First-principles data

The H_{O} defect in wurtzite beryllium oxide (P6_3mc) (charge +1) was studied in DFT (r2SCAN), where its distance from H to Be (the 3 nearest Be) equals 1.78 Å, its stretching force constant between H and Be (the 3 nearest Be) equals -1.0 eV/Å², its distance from H to Be (the 4th nearest Be) equals 1.92 Å and its stretching force constant between H and Be (the 4th nearest Be) equals -1.5 eV/Å².